Calculated properties

| crystal | symmetry | case | method | result |
|---|---|---|---|---|
| rhombohedral MoSiC2 | R3m | biaxially strained by +2.4% in the (10-10) plane | PET-MAD-S 1.6 (machine-learned potential) | energy relative to the unstrained cell 16.37 meV/atom; mean in-plane stress, positive in tension 9.555 GPa |
| monoclinic HfZr3C2N2 | Cm | biaxially strained by -1.5% in the (001) plane | PET-OMAD-S (machine-learned potential) | energy relative to the unstrained cell 8.757 meV/atom; mean in-plane stress, positive in tension -7.863 GPa |
| monoclinic PtPd2NiGe4 | Pm | biaxially strained by -1.5% in the (001) plane | PET-OMat-S (machine-learned potential) | energy relative to the unstrained cell 3.856 meV/atom; mean in-plane stress, positive in tension -2.540 GPa |
| rhombohedral LaYAl2O6 | R32 | +1% strain along [0001], no Poisson relaxation | DFT (PBE) | energy relative to the unstrained cell 1.124 meV/atom; uniaxial stress, positive in tension 3.454 GPa |